Computed values

According to r2SCAN meta-GGA, the (010) face of monoclinic Al5Co4Si [C2/m] (film thickness 5.9 Å) has an average nearest-neighbor distance of 2.340 Å, a film thickness (nucleus to nucleus) of 4.029 Å and a smallest interatomic separation of 2.246 Å. At the r2SCAN meta-GGA level, the (11-20) face of rhombohedral AlZn3Sc4 [R-3m] (film thickness 7.0 Å) shows an average nearest-neighbor distance of 2.840 Å, a film thickness (nucleus to nucleus) of 5.059 Å and a smallest interatomic separation of 2.790 Å. According to DFT (PBEsol), a (311) surface slab of YbAl3 (ytterbium trialuminide) (approx. thickness 8 Å, In instead of the outermost Al) has an average nearest-neighbor distance of 2.850 Å, an out-of-plane distance between the outermost atoms of 6.971 Å and a nearest-neighbor distance between a substituted site and the rest of the film of 2.816 Å. At the HSE06 hybrid DFT level, the (100) face of monoclinic MnMgRbCl6 [C2] (film thickness 6.5 Å) shows an average nearest-neighbor distance of 2.386 Å, a film thickness (nucleus to nucleus) of 6.112 Å and a smallest interatomic separation of 2.212 Å. At the r2SCAN meta-GGA level, the (100) surface of MgPt5Al2 [I4/mmm] (8.0 Å film) shows an average nearest-neighbor distance of 2.554 Å, a film thickness (nucleus to nucleus) of 6.452 Å and a smallest interatomic separation of 2.459 Å. According to HSE06 hybrid DFT, the (100) face of orthorhombic InCaClBr2 [Cmcm] (film thickness 8.5 Å) has an average nearest-neighbor distance of 2.805 Å, a film thickness (nucleus to nucleus) of 7.203 Å and a smallest interatomic separation of 2.738 Å. According to r2SCAN meta-GGA, the (100) surface of HfPtZn [Cmcm] (6.5 Å film) has an average nearest-neighbor distance of 2.647 Å, a film thickness (nucleus to nucleus) of 4.605 Å and a smallest interatomic separation of 2.618 Å. At the r2SCAN meta-GGA level, the (110) face of B2 iron monosilicide (film thickness 13.5 Å) shows an average nearest-neighbor distance of 2.328 Å, a film thickness (nucleus to nucleus) of 11.69 Å and a smallest interatomic separation of 2.296 Å. According to DFT (PBEsol), the (100) face of PbFCl-type NdSF (film thickness 5.8 Å) has an average nearest-neighbor distance of 2.491 Å, a film thickness (nucleus to nucleus) of 5.941 Å and a smallest interatomic separation of 2.266 Å. According to r2SCAN meta-GGA, the (110) face of monoclinic Ga2Ni4La2Ca [C2/m] (film thickness 7.6 Å) has an average nearest-neighbor distance of 2.519 Å, a film thickness (nucleus to nucleus) of 6.899 Å and a smallest interatomic separation of 2.302 Å. At the r2SCAN meta-GGA level, the (110) face of tetragonal Al4GaPt [I4_1/amd] (film thickness 8.4 Å) shows an average nearest-neighbor distance of 2.517 Å, a film thickness (nucleus to nucleus) of 6.664 Å and a smallest interatomic separation of 2.461 Å. At the r2SCAN meta-GGA level, the (11-20) surface of CoAuIn3 [P3m1] (6.7 Å film) shows an average nearest-neighbor distance of 2.675 Å, a film thickness (nucleus to nucleus) of 4.966 Å and a smallest interatomic separation of 2.556 Å. At the r2SCAN meta-GGA level, the (100) face of monoclinic Au2Pd8Te [C2/m] (film thickness 6.9 Å) shows an average nearest-neighbor distance of 2.692 Å, a film thickness (nucleus to nucleus) of 5.864 Å and a smallest interatomic separation of 2.593 Å. At the r2SCAN meta-GGA level, the (11-20) face of hexagonal InZnMg [P-6m2] (film thickness 13.9 Å) shows an average nearest-neighbor distance of 2.823 Å, a film thickness (nucleus to nucleus) of 12.29 Å and a smallest interatomic separation of 2.676 Å. According to DFT (PBEsol), the (10-10) face of hexagonal Al3PtY3Si2 [P-62m] (film thickness 5.9 Å) has an average nearest-neighbor distance of 2.708 Å, a film thickness (nucleus to nucleus) of 4.892 Å and a smallest interatomic separation of 2.611 Å. At the r2SCAN meta-GGA level, the (100) face of monoclinic InAgRbCl6 [C2] (film thickness 6.9 Å) shows an average nearest-neighbor distance of 2.510 Å, a film thickness (nucleus to nucleus) of 6.096 Å and a smallest interatomic separation of 2.362 Å. According to r2SCAN meta-GGA, the (100) face of orthorhombic CuY2Mg2 [Ibam] (film thickness 9.5 Å) has an average nearest-neighbor distance of 2.801 Å, a film thickness (nucleus to nucleus) of 8.325 Å and a smallest interatomic separation of 2.570 Å. According to r2SCAN meta-GGA, the (100) face of tetragonal Cu3Ag5 [I4mm] (film thickness 3.9 Å) has an average nearest-neighbor distance of 2.560 Å, a film thickness (nucleus to nucleus) of 2.911 Å and a smallest interatomic separation of 2.377 Å. At the HSE06 hybrid DFT level, the (11-20) face of trigonal ScYRb2S4 [P-3m1] (film thickness 9.8 Å) shows an average nearest-neighbor distance of 2.736 Å, a film thickness (nucleus to nucleus) of 9.079 Å and a smallest interatomic separation of 2.436 Å. At the r2SCAN meta-GGA level, the (001) face of tetragonal CuNi2 [I4_1/amd] (film thickness 10.5 Å) shows an average nearest-neighbor distance of 2.435 Å, a film thickness (nucleus to nucleus) of 8.774 Å and a smallest interatomic separation of 2.396 Å. At the DFT (PBEsol) level, the (010) face of monoclinic BiSO3F [P2_1/m] (film thickness 3.5 Å) shows an average nearest-neighbor distance of 1.772 Å, a film thickness (nucleus to nucleus) of 2.404 Å and a smallest interatomic separation of 1.491 Å. At the DFT (PBEsol) level, a (001) surface slab of In2Se (diindium selenide) (approx. thickness 9 Å, Li instead of the outermost In) shows an average nearest-neighbor distance of 2.537 Å, an out-of-plane distance between the outermost atoms of 7.595 Å and a nearest-neighbor distance between a substituted site and the rest of the film of 2.386 Å. At the r2SCAN meta-GGA level, the (010) face of orthorhombic Zn5Pd [Amm2] (film thickness 8.4 Å) shows an average nearest-neighbor distance of 2.528 Å, a film thickness (nucleus to nucleus) of 7.471 Å and a smallest interatomic separation of 2.402 Å. At the DFT (PBEsol) level, the (100) face of orthorhombic NiCo3SiGe [Pmn2_1] (film thickness 5.5 Å) shows an average nearest-neighbor distance of 2.311 Å, a film thickness (nucleus to nucleus) of 4.092 Å and a smallest interatomic separation of 2.257 Å. At the r2SCAN meta-GGA level, the (100) face of tetragonal PtRh2Ru [I-4m2] (film thickness 5.7 Å) shows an average nearest-neighbor distance of 2.637 Å, a film thickness (nucleus to nucleus) of 3.700 Å and a smallest interatomic separation of 2.620 Å. At the r2SCAN meta-GGA level, the (10-10) surface of Ca3Ag3AsSb2 [P-62m] (19.0 Å film) shows an average nearest-neighbor distance of 2.885 Å, a film thickness (nucleus to nucleus) of 17.82 Å and a smallest interatomic separation of 2.776 Å. According to r2SCAN+D3(BJ), a sheet of TiSTe [R-3m] (3 layers) has an average nearest-neighbor distance of 2.528 Å, an out-of-plane distance between the outermost atoms of 15.80 Å and an average interlayer spacing of 6.362 Å. At the r2SCAN meta-GGA level, the (11-20) face of hexagonal CuAgSr [P-6m2] (film thickness 13.4 Å) shows an average nearest-neighbor distance of 2.803 Å, a film thickness (nucleus to nucleus) of 11.29 Å and a smallest interatomic separation of 2.556 Å. According to r2SCAN meta-GGA, the (110) face of orthorhombic ordered Sr0.5Ca1.5Ge [Pmc2_1] (film thickness 8.5 Å) has an average nearest-neighbor distance of 3.004 Å, a film thickness (nucleus to nucleus) of 7.485 Å and a smallest interatomic separation of 2.934 Å. According to HSE06 hybrid DFT, the (010) surface of SrAuSbTe3 [P21/m] (4.4 Å film) has an average nearest-neighbor distance of 2.816 Å, a film thickness (nucleus to nucleus) of 3.888 Å and a smallest interatomic separation of 2.709 Å. At the r2SCAN meta-GGA level, the (10-10) face of trigonal Pd2Co3Fe [P-3m1] (film thickness 6.8 Å) shows an average nearest-neighbor distance of 2.431 Å, a film thickness (nucleus to nucleus) of 6.305 Å and a smallest interatomic separation of 2.344 Å. At the r2SCAN meta-GGA level, the (10-11) face of rhombohedral Mo3N2 [R-3c] (film thickness 6.2 Å) shows an average nearest-neighbor distance of 2.035 Å, a film thickness (nucleus to nucleus) of 5.287 Å and a smallest interatomic separation of 1.996 Å.